First-principles data

Sn2Rb2O3 (space group #166) (wavelength: 580, thickness: 600, diameter: 10, bias: 0.5, gap: HSE06, bands: semilocal) was studied in a photodiode's simulation (drift-diffusion, with HSE06's gap and AMSET on r²SCAN's bands), where its photodiode bandwidth equals 19.92 GHz, its quantum efficiency at 580 nm equals 96 %, its bandwidth-efficiency product equals 19.13 GHz and its saturation current density equals 2652.1 A/cm².
TiSi31C32 (space group #215) (wavelength: 355, thickness: 2000, diameter: 80, bias: 5, gap: HSE06, bands: semilocal) was studied in a photodiode's simulation (drift-diffusion, with HSE06's gap and AMSET on r²SCAN's bands), where its photodiode bandwidth equals 12.90 GHz, its quantum efficiency at 355 nm equals 100 %, its bandwidth-efficiency product equals 12.85 GHz and its saturation current density equals 1745.2 A/cm².